Calculations on the etch step (*O)SiF3 + H2O(g) → *OH + SiF3(OH)(g) (H2O breaking the last Si-O back bond; once the site has reacted with 2 HF) on α-SiO2 (cristobalite) (101) functionalized with 4.9 NH2 groups per nm² (A_cell = 1.63 nm²) with r2SCAN+rVV10 (remark: the surface is metastable, as it has a lower form; charges from the smooth valence density) yield a Bader effective charge of the reacting Si atom at the reaction's saddle point of 3.28 e and a Bader effective charge of the reacting H atom at the reaction's saddle point of 0.65 e.

With ωB97X-D3(BJ), we obtain for the transition state of the gas-phase abstraction Mo((CH3)3CN)2(N(CH3)2)2 + CH3 → Mo(CH3C(CH2)(CH3)N)((CH3)3CN)(N(CH3)2)2 + CH4 (doublet PES) a breaking carbon–hydrogen bond distance of 1.34 Å, a MBO of the breaking C–H bond of 0.51, a r(C–H) for the bond being formed of 1.35 Å and a Mayer bond order (MBO) of the C–H bond being formed of 0.55.